First-principles data

rock-salt tin selenide [Fm-3m] | HSE06 with spin-orbit coupling | E_inv (HSE06, negative for inverted bands): -0.56 eV | HSE06 band gap including spin–orbit coupling: 0.20 eV | topological bandgap Eg,topo (HSE06): 0.00 eV
CsHgSb [P4/nmm] | HSE06 with spin-orbit coupling | E_inv (HSE06, negative for inverted bands): 0.29 eV | HSE06 band gap including spin–orbit coupling: 0.00 eV | topological bandgap Eg,topo (HSE06): 0.00 eV
β-bismuth monoiodide [C2/m] | HSE06 with spin-orbit coupling | E_inv (HSE06, negative for inverted bands): -0.14 eV | HSE06 band gap including spin–orbit coupling: 0.00 eV | topological bandgap Eg,topo (HSE06): 0.00 eV
Ca2Ag2BiAs [P21/m] | HSE06 with spin-orbit coupling | E_inv (HSE06, negative for inverted bands): -0.41 eV
WI6 [P-31m] | HSE06 with spin-orbit coupling | E_inv (HSE06, negative for inverted bands): -0.37 eV | HSE06 band gap including spin–orbit coupling: 0.00 eV | topological bandgap Eg,topo (HSE06): 0.00 eV
ThCuAsO [P4/nmm] | HSE06 with spin-orbit coupling | E_inv (HSE06, negative for inverted bands): -0.04 eV | HSE06 band gap including spin–orbit coupling: 0.00 eV | topological bandgap Eg,topo (HSE06): 0.00 eV
SrGa2H2 [P-3m1] | HSE06 with spin-orbit coupling | E_inv (HSE06, negative for inverted bands): 0.65 eV | HSE06 band gap including spin–orbit coupling: 0.00 eV | topological bandgap Eg,topo (HSE06): 0.00 eV
Sb4Te2S [R-3m] | HSE06 with spin-orbit coupling | E_inv (HSE06, negative for inverted bands): -1.11 eV
Na2HgSiTe4 [I-42m] | HSE06 with spin-orbit coupling | E_inv (HSE06, negative for inverted bands): 0.85 eV | HSE06 band gap including spin–orbit coupling: 0.74 eV | topological bandgap Eg,topo (HSE06): 0.00 eV
NaCl-type lanthanum arsenide | HSE06 with spin-orbit coupling | E_inv (HSE06, negative for inverted bands): 0.30 eV | HSE06 band gap including spin–orbit coupling: 0.00 eV | topological bandgap Eg,topo (HSE06): 0.00 eV